Computed values

BaV₂PbO₆ (P4/mmm) | r²SCAN-L | DOS within ~0.2 eV of E_F 0.356 states/eV per atom | spin polarization P close to the Fermi level 87.41 % | largest local spin magnetic moment μ_spin 1.021 μ_B